Simulation summary

With r2SCAN+rVV10, we obtain for Rb2CaThS4 (P2/m) a mean Bader charge on rubidium atoms of 0.80 e, a mean Bader charge on calcium atoms of 1.53 e, a mean Bader charge on thorium atoms of 2.37 e and a mean Bader charge on sulfur atoms of -1.37 e.
With r2SCAN, we obtain for BaAu2F8 (No. 82) a mean Bader charge on barium atoms of 1.79 e, a mean Bader charge on gold atoms of 1.55 e and a mean Bader charge on fluorine atoms of -0.61 e.
With r2SCAN, we obtain for HfTi6Bi (No. 38) a maximum spin moment within an atomic sphere of 1.05 Bohr magnetons.
Calculations on Sr5Nb4O15 (No. 165) with r2SCAN yield a bulk elastic modulus of 132 GPa.
Calculations on LiCeP4O12 (C2/c) with HSE06 yield a calculated bandgap energy of 4.8 eV.
Calculations on La5Y2In (No. 42) with r2SCAN yield a G-modulus of 18.4 GPa, an elastic modulus of 46.7 GPa, a Poisson's ratio ν of 0.27, a volumetric mass density of 6.08 g cm⁻³, an incompressibility K of 34.3 GPa and a universal anisotropy index A^U of 0.01.
With r2SCAN, we obtain for MgZr6Zn2 (No. 12) an ε′(633 nm) of -0.43 and an Im(ε) at 633 nm of 23.
Calculations on monoclinic wolframite-type CuWO4 with HSE06 yield a calculated bandgap energy of 3.4 eV. In the lab, CuWO4 (P-1) shows a band gap of 2.3 eV.
With r2SCAN, we obtain for Ta4FeNi (No. 124) a minimum Fe–Fe interatomic distance of 2.45 Å, a minimum Ni–Ni interatomic distance of 2.45 Å and a shortest Ta–Fe distance of 2.62 Å.
With HSE06, we obtain for TlTaWO6 (No. 46) a calculated bandgap energy of 4.7 eV.
With r2SCAN, we obtain for Mg2AgN (Cmcm) a CIE L* of 79, an a* value of 2, a b* coordinate in CIELAB colour space of 9 and a chroma C* of 9.
With r2SCAN, we obtain for CrFeNi2 (No. 123) a ΔEf of 0.0 eV/atom.
Calculations on Ba2UVS6 (No. 225) with r2SCAN yield a saturation magnetisation μ_0M_s of 0.14 T and a spin polarization P at the Fermi energy of 100 %.
Calculations on AgAsOS (No. 4) with HSE06 yield a calculated smallest direct band-gap energy Eg,dir of 2.84 eV and a calculated band-gap energy (incl. SOC) of 2.79 eV.
Calculations on La2RuZn3 (No. 166) with r2SCAN yield a minimum Zn–Zn interatomic distance of 2.71 Å, a shortest Ru–Zn distance of 2.81 Å and a shortest La–Ru distance of 3.17 Å.
With r2SCAN shifted to the HSE06 gap, we obtain for SrWON2 (No. 1) a refractive index n at 25° from [010] (λ = 589 nm) of 2.97, a n at 589 nm along the indicatrix axis 53° from the crystallographic c axis of 3.03 and a refractive index n at 48° from [100] (λ = 589 nm) of 3.37.